DFT results

1. Be4 Ni5 Si2 (Immm), (1 2 3)-oriented surface, NM calculation: r²SCAN surface energy 2.01 J/m2
2. Ca2InTaO6 (P21/c), (110) surface: r²SCAN surface energy 1.37 J/m2
3. Co8 Cu3 Li4 Sb4 Sc3 Sn6 Zr7 (Cm), (0 1 0)-oriented surface, NM calculation: r²SCAN surface energy 1.57 J/m2
4. Ca3 O1 Sn1 (P63/mmc), (11-21)-oriented surface: r²SCAN surface energy 0.94 J/m2
5. PdRuO4 (Cmmm), (100) surface: r²SCAN surface energy 0.91 J/m2
6. As3 Sc1 Zn3 (P63mc), (10-11)-oriented surface: r²SCAN (remark: may be polar) surface energy 0.66 J/m2
7. Pt5 Si4 (I4/m), (1 2 1)-oriented surface: r²SCAN surface energy 1.21 J/m2
8. Li1 O6 Pr1 Si2 (C2/c), (1 1 0)-oriented surface: r²SCAN surface energy 0.81 J/m2
9. Mg8 Mo1 Sb16 Sn7 (P-4), (1 0 1)-oriented surface: r2SCAN+rVV10 (remark: may be polar) surface energy 0.62 J/m2
10. CdAs2O6 (P-31m), (10-11) surface: r²SCAN surface energy 0.91 J/m2
11. Cs3 Cu2 Na1 S1 Te2 (Cmcm), (1 1 0)-oriented surface: r²SCAN surface energy 0.14 J/m2
12. N2 Na1 Ta1 (R-3m), (0001)-oriented surface: r2SCAN+rVV10 surface energy 1.35 J/m2
13. Ca1 S5 Si2 (C2/m), (1 0 0)-oriented surface: r²SCAN (remark: perhaps lowered by a distortion) surface energy 0.27 J/m2
14. Al5 Ga2 Ir1 O12 (P-1), (1 0 0)-oriented surface: r²SCAN surface energy 0.86 J/m2
15. Ca2 O9 Sc5 (C2/m), (3 1 1)-oriented surface: r²SCAN surface energy 1.35 J/m2
16. B1 Ge2 Ir5 (I4/mcm), (2 1 1)-oriented surface: r²SCAN (remark: perhaps lowered by a distortion) surface energy 0.51 J/m2
17. LiZnTi4O8 (F-43m), (100) surface: r²SCAN surface energy 1.00 J/m2
18. Cs4AsF3 (Cmcm), (111) surface: r2SCAN+rVV10 surface energy 0.12 J/m2
19. Ba1 Cu1 Si1 (P63/mmc), (10-12)-oriented surface: r²SCAN surface energy 0.65 J/m2
20. Ca1 Ga2 Te4 (I-4), (1 0 0)-oriented surface: r²SCAN surface energy 0.32 J/m2
21. Li4 O6 Te1 Zn1 (Fdd2), (1 0 3)-oriented surface: r²SCAN surface energy 1.01 J/m2
22. SiSbH (P-3m1), (10-10) surface: r2SCAN+D4 surface energy 0.27 J/m2
23. B3 Cr1 Ni1 (Cmcm), (1 1 1)-oriented surface: r²SCAN surface energy 2.10 J/m2
24. Ti2NbWC4 (I-4m2), (001) surface: r²SCAN surface energy 1.55 J/m2
25. F3 O3 Sb1 Se1 (C2/m), (0 0 1)-oriented surface: r2SCAN+rVV10 (remark: perhaps lowered by a distortion) surface energy 0.10 J/m2
26. Ba1 Ca1 H8 Rb4 (Pmna), (0 1 0)-oriented surface: r²SCAN surface energy 0.23 J/m2
27. Ac1 Co1 Si3 (I4mm), (1 1 0)-oriented surface, NM calculation: r²SCAN surface energy 1.16 J/m2
28. zirconium dialuminide (Fd-3m), (1 1 1)-oriented surface: r²SCAN surface energy 1.61 J/m2
29. Ag5 Cs1 Se3 (P42/mnm), (1 0 0)-oriented surface: r²SCAN surface energy 0.38 J/m2
30. Ni1 Pd3 Si4 (Pmc21), (1 1 0)-oriented surface, NM calculation: r²SCAN surface energy 1.45 J/m2
31. As6 Sn5 (P3m1), (01-12)-oriented surface: r²SCAN (remark: perhaps lowered by a distortion) surface energy 0.43 J/m2
32. La2 Mn1 Nb1 O6 (P21/c), (1 0 -1)-oriented surface: r²SCAN surface energy 1.02 J/m2